DFT results

| crystal | case | method | remark | result |
|---|---|---|---|---|
| clean W(110) | reaction Mo(cht)(CO)3 → Mo(cht)(CO)2* + CO* (Mo(cht)(CO)3 = tricarbonyl(cycloheptatriene)molybdenum) at a full inhibitor layer of aniline (bound by aniline → C6H6N* + ½ H2; 2.7 per nm²), 1.48 nm² periodic slab model | optB88-vdW//r2SCAN+rVV10 | not checked against measurements; from a constrained structure, not a true saddle | ETS − E(separated reactants) -0.55 eV; change in transition-state energy on inhibition, inhibited minus uninhibited, most favourable site on each surface 4.27 eV |
| amorphous HfO2 with 6.7 F per nm² | tetrakis(ethylmethylamido)hafnium adsorbed, 1.19 nm² cell | HSE06-D3(BJ)//r2SCAN+rVV10 | not checked against measurements; crowded by its periodic images; one patch of a glass that a learned potential made; the slab has a lower form | non-dissociative adsorption energy (negative if bound) -2.94 eV |
| clean TiN(100) | reaction Ru(EtCp)2 → C14H17Ru* + H* (by C-H scission, on the surface's metal atoms; Ru(EtCp)2 = bis(ethylcyclopentadienyl)ruthenium) at a full inhibitor layer of benzaldehyde (bound by benzaldehyde → benzaldehyde*; 2.2 per nm²), less one molecule per cell,, 1.78 nm² supercell, gas pressure 10 Pa | transition-state theory on optB88-vdW//r2SCAN+rVV10 | not checked against measurements; a higher saddle may lie on the way; assumes that the H is carried off; its electronic state is in doubt; no saddle was found; other bonds change too; the products lie above the transition state; with estimated vibrations | log10 of the net rate per site in s⁻¹ at 150 °C, ignoring competing reactions 2.5; log10 of the net rate per site in s⁻¹ at 250 °C, ignoring competing reactions 4.0; log10 of the net rate per site in s⁻¹ at 350 °C, ignoring competing reactions 4.0 |
| bare Cu(111) | reaction C6H5S* + H2O → PhSH + OH* at a full inhibitor layer of benzenethiol (bound by PhSH → C6H5S* + ½ H2; 5.4 per nm²), 1.48 nm² cell | optB88-vdW//r2SCAN+rVV10 | r2SCAN+rVV10 missed its lab check on layers' densities and losses; includes a rearrangement of the surface | activation barrier relative to the adsorbed state 0.58 eV |
| OH-terminated amorphous SiO2 (4.1 OH nm⁻²) | reaction O-H* + Ru(EtCp)2 → O-Ru(EtCp)* + EtCpH (Ru(EtCp)2 = bis(ethylcyclopentadienyl)ruthenium) at a full inhibitor layer of (dimethylamino)dimethyl(octyl)silane (bound by SiMe2(nOct)(NMe2) + H* → SiC10H23* + C2H7N; 2.8 per nm²), less one molecule per cell,, 1.45 nm² supercell, gas pressure 10 Pa | transition-state theory on r2SCAN+rVV10 | not checked against measurements; an unconfirmed saddle; one patch of a glass that a learned potential made; the reference layer relaxed to a lower form; the separated products may be too high; the slab has a lower form; with estimated vibrations | log10 of the net rate per site in s⁻¹ at 150 °C, ignoring competing reactions -19.5; log10 of the net rate per site in s⁻¹ at 250 °C, ignoring competing reactions -16.2; log10 of the net rate per site in s⁻¹ at 350 °C, ignoring competing reactions -14.1 |
| clean Ru(0001) | inhibitor layer of pinacolborane (bound by HBpin → BC6H12O2* + ½ H2), 1.57 nm² periodic slab model | optB88-vdW//r2SCAN+rVV10 | r2SCAN+rVV10 missed its lab check on layers' densities and losses | areal density at saturation (limit: no sites left, or further molecules bound more than 1.3 eV less strongly than the first) 2.5 molecules per nm² |